DFT results

AM05 predicts that S at the As position (SAs) in tetragonal CuGa3As2Te2 (P-4m2, #115) (on 1 of 8 sublattice sites) (remark: doubtful: it includes the strain energy of another functional's geometry) has a substitution energy of 0.3 eV. rMS-RPBEl gives In at the vanadium position (In_V) in cubic Fr2VBr6 (Fm-3m, #225) (on 1 of 4 sublattice sites) (remark: doubtful: it includes the strain energy of another functional's geometry) a substitution energy of 0.3 eV. r2SCAN+D3(BJ)-ATM gives Nb at the Sn position (NbSn) in orthorhombic Sr2SnO4 (Cmce, #64) (on 1 of 4 sublattice sites) (remark: doubtful: it includes the strain energy of another functional's geometry) a substitution energy of -2.4 eV. SevenNet-0 (machine-learned potential) gives Pb at the Na position (PbNa) in hexagonal NaTlO2 (P6_3/mmc, #194) (on 1 of 8 sublattice sites) a substitution energy of 1.3 eV. r2SCAN+D3(BJ)-ATM gives Br substituting for F (next to 4 Rb) in Rb3PdF5 (P4/mbm) (1 in 20) a substitution energy of 2.1 eV. MACE-MPA-0 (machine-learned potential) predicts that In substituting for Ru in CsCl-type RuSi (Pm-3m) (1 in 16) has a substitution energy of 4.8 eV. rVV10 predicts that As at the Se position (AsSe) in orthorhombic WSeTe (Pmmn, #59) (on 1 of 8 sublattice sites) has a substitution energy of 1.2 eV. r2SCAN+SOC predicts that In at the Ga position (InGa) in monoclinic AgGaSTe (Cc, #9) (on 1 of 8 sublattice sites) (remark: doubtful: it includes the strain energy of another functional's geometry) has a substitution energy of 0.1 eV. LDA predicts that Ga at the Zn position (GaZn) in orthorhombic Ba4Au3Zn (Pmm2, #25) (on 1 of 4 sublattice sites) (remark: doubtful: it includes the strain energy of another functional's geometry) has a substitution energy of -0.7 eV. HSE06 predicts that Ga substituting for In in In2SnO5 (Cmcm) (1 in 8) has a substitution energy of -0.5 eV. optB86b-vdW predicts that W substituting for Y (17-fold site) in YSi3 (I4/mmm) (1 in 8) (remark: doubtful: it includes the strain energy of another functional's geometry) has a substitution energy of 3.9 eV. HSE06 predicts that Ga at the Pb position (GaPb) (site 2 of 7) in triclinic Pb7S3Se3Te (P1, #1) (on 1 of 14 sublattice sites) has a substitution energy of 0.9 eV. HSE06 predicts that Zr at the Nb position (ZrNb) (15-fold site) in monoclinic Nb5AlSn2 (C2/c, #15) (on 1 of 20 sublattice sites) has a substitution energy of -0.4 eV. r2SCAN gives N at the S position (NS) (site 2 of 4) in monoclinic SrB2S4 (Cc, #9) (on 1 of 24 sublattice sites) a substitution energy of 1.6 eV. PET-OMat-S (machine-learned potential) gives Al substituting for Ga in La5Ru3Ga2 (I213) (1 in 8) a substitution energy of 0.2 eV. r2SCAN gives Ni substituting for Ag in AgCuCdGeSe4 (I-4) (1 in 4) a substitution energy of 0.4 eV.